DFT results

ordered W0.75Mo0.25Si2 (space group P2/m), C_i^0, 24-atom cell | DFT-PBEsol | maximum atomic displacement in the host lattice: 0.258 Å
Tc2Al (space group I4/mmm), H_i^0, 27-atom cell | DFT-PBEsol | maximum atomic displacement in the host lattice: 0.062 Å
LiPtF6 (space group R-3), F_i^0, 32-atom cell | DFT-PBEsol | maximum atomic displacement in the host lattice: 0.406 Å
rock-salt NiO, Li_i^0, 32-atom cell | DFT-PBEsol (remark: doubtful) | maximum atomic displacement in the host lattice: 0.264 Å
half-Heusler ScNiSb, Sc_i^0, 24-atom cell | DFT-r2SCAN | maximum atomic displacement in the host lattice: 0.184 Å
InGaAl5As7 (space group P1), As_i^0, 28-atom cell | DFT-PBE | maximum atomic displacement in the host lattice: 2.095 Å
FePCl (space group Pmn21), neutral Fe interstitial, 24-atom cell | DFT-PBE | maximum atomic displacement in the host lattice: 0.134 Å
ordered Hf0.25Zr0.75O2 (space group Pmm2), V_O^0 (site 3 of 6), 24-atom cell | DFT-PBEsol | maximum atomic displacement in the host lattice: 0.094 Å
argutite (GeO2), O_i^0, 48-atom cell | DFT-r2SCAN | maximum atomic displacement in the host lattice: 0.587 Å
wurtzite MgTe, Li_i^0, 36-atom cell | DFT-PBE | maximum atomic displacement in the host lattice: 0.079 Å
Ba2LaNbO6 (space group C2/m), neutral O interstitial, 30-atom cell | DFT-PBE | maximum atomic displacement in the host lattice: 0.842 Å
Au3Ag (space group C2/m), neutral H interstitial, 36-atom cell | DFT-PBEsol | maximum atomic displacement in the host lattice: 0.121 Å
CdI2-type HfS2, S_i^0, under -1% of biaxial strain in the (0001) plane, 27-atom cell | PBE+D3(BJ) | maximum atomic displacement in the host lattice: 1.048 Å
Cd3BeS2Se2 (space group Cmm2), Be_i^0, 32-atom cell | DFT-r2SCAN | maximum atomic displacement in the host lattice: 2.812 Å
YNbO4 (space group P2/c), neutral O vacancy (4-fold site), 24-atom cell | DFT-PBEsol | maximum atomic displacement in the host lattice: 0.096 Å
KFeCl4 (space group P21/c), O_i^0, 24-atom cell | DFT-r2SCAN | maximum atomic displacement in the host lattice: 0.757 Å
hexagonal TiB2, O_i^0, 24-atom cell | DFT-r2SCAN | maximum atomic displacement in the host lattice: 0.214 Å
corundum-type V2O3, neutral native vanadium interstitial, 40-atom cell | DFT-PBE | maximum atomic displacement in the host lattice: 0.336 Å
ordered AlAs0.8Sb0.2 (space group I-4m2), Sb_i^0, 30-atom cell | DFT-PBEsol | maximum atomic displacement in the host lattice: 1.865 Å
Na3As (space group P63/mmc), H_i^0, 24-atom cell | DFT-PBEsol | maximum atomic displacement in the host lattice: 0.680 Å
Mg6S5Se (space group P3m1), neutral Mg interstitial, 36-atom cell | DFT-PBEsol | maximum atomic displacement in the host lattice: 0.434 Å
fcc Ti, N_i^0, 27-atom cell | DFT-r2SCAN | maximum atomic displacement in the host lattice: 0.049 Å
Li (space group Im-3m), C_i^0, 54-atom cell | DFT-PBE | maximum atomic displacement in the host lattice: 0.788 Å
Sc2GaN3 (space group P-3m1), Li_i^0, under -0.5% of biaxial strain in the (0001) plane ({111} on the underlying cubic axes), 24-atom cell | DFT-PBEsol | maximum atomic displacement in the host lattice: 0.230 Å
Cu2GaBSe4 (space group I-4), O_i^0, 32-atom cell | DFT-PBEsol | maximum atomic displacement in the host lattice: 0.746 Å
MoAl2 (space group P4/mmm), neutral O interstitial, 36-atom cell | DFT-PBE | maximum atomic displacement in the host lattice: 0.208 Å
SrZn13 (space group Fm-3c), neutral Sr interstitial, 28-atom cell | DFT-PBEsol | maximum atomic displacement in the host lattice: 1.664 Å
Al2GaBNP3 (space group Amm2), V_Ga^0, 32-atom cell | DFT-PBEsol | maximum atomic displacement in the host lattice: 0.518 Å
rock-salt YSe (space group Fm-3m), neutral H interstitial, 32-atom cell | DFT-r2SCAN | maximum atomic displacement in the host lattice: 0.228 Å
Co3NiSi8 (space group I4/mmm), O_i^0, 24-atom cell | DFT (LDA) | maximum atomic displacement in the host lattice: 0.324 Å
Pa3Sb4 (space group I-43d), Pa_i^0, 28-atom cell | DFT-r2SCAN | maximum atomic displacement in the host lattice: 0.353 Å
ordered W0.25Mo0.75N (space group P-6m2), B_i^0, 32-atom cell | DFT-PBEsol | maximum atomic displacement in the host lattice: 0.171 Å